DFT results

compound; space group; system; lab value; theory; ΔHf [eV per atom]
ordered Mo0.5W0.5TeSe; P3m1, no. 156; 1 + 1 superlattice; -; DFT (LDA); -0.40
NiAs-type MoN; P63/mmc; -; MoN (phase not stated): formation enthalpy -17 kcal/mol; DFT-PBE; -0.39